r2SCAN (CP2K, on a learned potential's structure, mesh ang: 28, transmission mesh ang: 130) gives a (10-15) grain boundary in Ru a resistance-area product of 0.699 fΩ m².

HSE06 predicts that the O-Si(IV)-O pathway for oxygen transport in amorphous SiO2 (structure A, around site 123, 155° and 147° Si-O-Si linkages) has a final-state energy relative to the initial state of the hop of 0.02 eV and an activation energy for migration of 1.91 eV.

r2SCAN (our DFT code, on VASP's structure) gives sample 2 of the contact of amorphous Ti0.50Si0.50 on silicon with Si replaced by Al at plane 3, site 1 (4 Si neighbours) a segregation energy E_seg from the bulk of -1.07 eV and a change in electron Schottky barrier height of 0.247 eV.

a tunnelling model on HSE06 + spin-orbit coupling predicts that P for Si in plane 1 (site 1, with 4 Si as neighbours) at a contact of amorphous Ti0.33Si0.67 on Si, sample 3 has a log₁₀ of the contact resistance-area product in Ω·cm² of -9.25.

r2SCAN (CP2K, on a learned potential's structure, mesh ang: 28, transmission mesh ang: 130) predicts that a Σ17(530) grain boundary in Cu (structure 2) has a resistance-area product of 0.209 fΩ m².

a tunnelling model on r2SCAN (VASP, unrelaxed) predicts that Se for Si in plane 2 (site 2, with 4 Si as neighbours) at a contact of amorphous Ni0.50Si0.50 on Si, sample 4 has a log₁₀ of the contact resistance-area product in Ω·cm² of -9.44.

r2SCAN predicts that a (10-13) grain boundary in Ru with O for its roomy atom has a per-defect segregation energy of -0.34 eV, a grain boundary energy per unit area of 0.55 J m⁻² and an excess volume per unit area of 0.783 angstrom.

the mean of r2SCAN and BEEF-vdW predicts that an O adlayer on a monolayer Pt film on the Ag(111) substrate has a ΔE_ads(O, θ = 1/4 ML) of -1.55 eV and a ΔE_swap of the top two layers with O adsorbed of 0.30 eV per atom.